DFT results

HSE predicts that N on Si's site near the interface of pseudomorphic Si0.75Ge0.25 on Si(001) (0.3 Å from interface 1 on the Si0.75Ge0.25 side, at a site with 1 Ge and 3 Si nearest neighbours) (remark: one site in one model; shallow levels aren't counted) has a stable charge with the Fermi level at the VBM of Si0.75Ge0.25 of 1 e and a stable charge with the Fermi level at the CBM of Si0.75Ge0.25 of -1 e.